CsSrScI6 [P312] by TASK (remark: doubtful) => hole effective mass mh* harmonically averaged over directions 5.397 m0
TaNb4CN4 [P3m1] by PBEsol => resistivity ρ at 300 K 21.4 μΩ·cm
NbSi2 [Cmcm], +2.4% biaxial strain in (001), no Poisson relaxation by HSE06 (remark: without LO-TO splitting) => highest-frequency Γ mode without LO–TO splitting 415 1/cm
rock-salt YN [Fm-3m], +3% axial strain in the [001] direction by TM => strain energy 10.99 meV per atom, tension-positive uniaxial stress 7.831 GPa
CuC2N2O2 [P-1] by rVV10 (remark: not the ground state) => lowest zone-center optical phonon frequency (negative if imaginary) 92.38 1/cm
TaWMo2P4 [Amm2] by LDA => heat of formation -0.77 eV/atom
B12SiC [R3m] by LDA (remark: doubtful: it includes the strain energy of another functional's geometry) => heat of formation 0.01 eV/atom
Nb5Mo3C4 [Cm] by r2SCAN => density ρ 8.227 g/cm³, mean NN distance 2.144 Å, a-axis lattice constant 10.76 Å, unit cell dimension b 6.223 Å, unit cell dimension c 4.827 Å, ∠(a, c) of the conventional cell 90.45 deg
Ba3Au2Cd2As4 [P-3m1] by WC => heat of formation -0.82 eV/atom
RbMgInCl6 [P312] by PET-OMAD-S (machine-learned potential) (remark: without LO-TO splitting) => highest-frequency Γ mode without LO–TO splitting 299 1/cm
YCu2Ga2 [I4/mmm], on the lattice of YZn2Ga2 by WC => calculated band-gap energy 0.00 eV
Rb2AuCl [Cmcm], +1.2% axial strain in the [010] direction by PET-OMAD-S (machine-learned potential) => average volume per atom 35.8 Å³ per atom